DFT-r2SCAN predicts that an O atom (bonded to 3 In and 1 Zn; 2.91 Å from the defect) at an O vacancy holding one H (charge +1; as H on metal; the missing O was bonded to 3 In and 1 Ga; nearest metals Ga at 1.9 Å, In at 2.2 Å, In at 2.3 Å, In at 2.7 Å and Zn at 3.0 Å) in amorphous 3:1:2 indium-gallium-zinc oxide (remark: such values missed their lab check; a learned potential made the glass) has an electric quadrupole coupling constant C_Q of the O-17 nucleus of -2.42 MHz and an electric-field-gradient (EFG) asymmetry η of 0.86.
PBEsol ΔSCF on r2SCAN+rVV10 geometries gives a C atom (bonded to O and W, and to O of the surface) of intact adsorbed W(CO)6 on clean (-111)-oriented monoclinic HfO<sub>2</sub> surface (coverage 0.76 per nm²) (remark: its lab check passed, but had no case like this; less sure, as electrons probably drifted into a level that the hole pulls down) a BE(C 1s) relative to E<sub>vac</sub> of the surface prior to adsorption (single-line experimental calibration) of 292.27 eV.
DFT-r2SCAN gives V_O in a-In-Ga-Zn-O (In:Ga:Zn = 3:2:1) (174-atom sample no. 6, Fermi level at the conduction band minimum, against ½O2) (remark: a learned potential made the glass; not checked against measurements) a formation energy of the energetically most favourable site, charge +2 of 1.57 eV.
B3LYP-D4/C-PCM gives transition state 3 for aqueous-phase rupture of the Si–N bond by HF in a SiF<sub>3</sub>-N(SiH<sub>3</sub>)<sub>2</sub> cluster representing silicon nitride (1 further explicit water, etchant at 1 mol/L, associative path; at this point: Si-O forms) a length of the Si–N bond to the leaving group of 1.958 angstrom, an imaginary frequency magnitude of 87 cm^-1, a forming Si–O bond distance of 2.922 angstrom and an angle between the incoming and leaving groups at the reaction center of 69 °.